Calculated properties

Formula	Space group	System	Theory	Remark	Result
Ta(NH2)I4* dissociation to Ta(NH2)I3* + I* over ε-TaN(10-11) with N termination	-	-	rev-vdW-DF2	this method missed its lab check	forward activation barrier from the adsorbed reactant 0.06 eV
substrate-free Hf0.5Zr0.5O2 film with a thickness of 6 cation layers, cut parallel to the (001) plane of the polar Pca21 crystal	-	polar axis c, Hf and Zr in alternate planes, 1×2 cell, with 2 × (OH⁻ added on the positive face and H⁺ added on the negative face), doped with 2 Lu for Hf and 1 O vacancy per 53 Å² cell, dopants in the middle layers	one-shot HSE06 on r2SCAN+rVV10 orbitals and geometries	not checked against measurements; includes a rearrangement of a face	lutetium dissolution energy (bixbyite Lu2O3 in, monoclinic HfO2 out) -0.102 eV per Lu
threefold-coordinated Ge atom with one dangling bond and three Ge neighbours, near the interface between GeO2 and Ge(001)	-	1.5 Å into the Ge from interface 2, total charge -1, reaction: Ge-H + H in a bond of the channel → bare Ge + H2	HSE06 + transition-state theory with a kT/h prefactor	one path at one site in one model; the bonds that change differ from those named; may include a change elsewhere in the stack; the products have a lower arrangement; not checked against measurements	log10(k_rev/s⁻¹) with zero-point energy correction at 125 °C -3.6; log10(k_rev/s⁻¹) with zero-point energy correction at 400 °C 3.4
amorphous indium gallium oxide with an atomic In:Ga ratio of 1:2	-	O atom (bonded to 2 In and 1 Ga; 3.46 Å from the defect) at interstitial H (charge -1; as a hydroxyl; nearest metals Ga at 2.4 Å, Ga at 2.6 Å, In at 2.6 Å, Ga at 2.7 Å and In at 3.0 Å)	DFT-r2SCAN	not checked against measurements; a learned potential made the glass; metals trap two of the electrons, and in HSE06 such forms are almost never as stable as charge +1; without the cell's charged background, about 0.2 eV higher per unit of positive charge; with the core hole its sign may differ	initial-state ΔBE(O 1s) vs. the O mean in the defect-free film 0.15 eV; defect-induced initial-state shift in the O 1s binding energy of the same atom -0.12 eV
a bilayer of SnSSe (Se-Sn-S from the bottom) on ZrS2 sliding from AbC AcB to AbC BaC stacking	-	sites lettered from the bottom, anions in capitals, strained to a common lattice	rev-vdW-DF2	not checked against measurements	in-plane lattice parameter a 3.706 Å; change in the electrostatic potential jump, upper minus lower vacuum -65.6 mV; switchable 2D polarization (half the absolute change in out-of-plane dipole moment per unit area) 0.290 pC/m
amorphous Hf0.5Zr0.5O2 on amorphous SiO2	-	Hf atom (bonded to 6 O at 2.02 to 2.22 Å and 1 H at 2.20 Å; bonded to the added H; 3.4 Å into the amorphous Hf0.5Zr0.5O2 from the interface) at interstitial H (charge -2; spin moment 1 μB; 4.5 Å into the amorphous Hf0.5Zr0.5O2 from the interface) in a stack	PBEsol ΔSCF on HSE06 geometries	atoms' shifts narrowly missed their lab check; one small model of the interface; includes a wider rearrangement of the stack; includes a move of the unpaired electrons, which photoemission may not show; the frozen core made Hf's shifts 21% too large in test molecules	final-state contribution to the Hf 4f core-level shift relative to the same atom without the defect -0.53 eV
reaction SiHCl3* → SiCl3* + H* on Si-terminated PtSi(011) (axes b < a < c) precovered with 3.8 CH3 per nm²	-	1.58 nm² cell	RPBE//rev-vdW-DF2	the reactant is unbound in this method, so this means little	forward activation barrier from the adsorbed reactant 0.25 eV
wurtzite ZnO	P63mc	Ag on Zn's site next to a vacancy of Zn, charge 0, spin 1/2, about Cs symmetry, nucleus: Zn with 4 O at 1.94 to 2.01 Å, 2.01 Å from the atom with the most spin	DD-PBE0 on HSE06 geometries	the isotropic part lacks core polarization	⁶⁷Zn isotropic hyperfine interaction A_iso -17.5 MHz; b(⁶⁷Zn) (hyperfine convention A∥ = a + 2b) -1.60 MHz